Calculated properties

Compound	Space group	System	Method	Formation enthalpy [eV/atom]	experimental value
TiMnGe	No. 62	-	r2SCAN	-0.55	-
Mg2TiSiO6	No. 148	-	HSE06	-2.92	-
Zn3SeS2	No. 160	-	r2SCAN	-0.93	-
RbNa2Bi	P63/mmc	-	r2SCAN+rVV10	-0.39	-
KZnP	No. 194	-	r2SCAN	-0.59	-
YMgRh4	No. 216	-	r2SCAN	-0.56	-
CsNd2CuSe4	No. 63	-	r2SCAN	-1.76	-
SrPb3Ti4O12	No. 107	-	HSE06	-2.60	-
BiTe2	No. 129	treated as non-magnetic	r2SCAN	-0.05	-
TlBiSe2	R3m	-	r2SCAN+rVV10	-0.49	-
RbNa8Ga3P6	No. 62	-	r2SCAN	-0.56	-
LiSn	P2/m	-	r2SCAN+rVV10	-0.34	LiSn (ζ): formation enthalpy = -70.2 kJ/mol, or -0.364 eV/atom
LiCa2CuSb4	P-4m2	-	PBEsol	-0.58	-
LiC5O4N2H3·H2O	No. 1	-	HSE06+D3	-0.85	-
Tl2Sn2S3	No. 15	-	r2SCAN+rVV10	-0.49	-
CsI2F3	No. 139	-	r2SCAN+rVV10	-1.56	-
K2LiCaAu	No. 129	-	r2SCAN	-0.35	-
Zr2TiZn3	R-3m	-	r2SCAN	-0.25	-
Cs3CuGe4	No. 63	-	r2SCAN	-0.17	-
RbGe3NbO9	No. 188	-	r2SCAN+rVV10	-2.18	-
Cs2CrSnCl6	I4/mmm	-	r2SCAN+rVV10	-1.78	-
Sb8O11	No. 44	-	r2SCAN	-1.32	-
MoB	Pnma	-	r2SCAN	-0.48	MoB (phase not stated): formation enthalpy = -21 kcal/mol (298 K)
Bi2PoSe2	No. 166	-	r2SCAN+rVV10	-0.28	-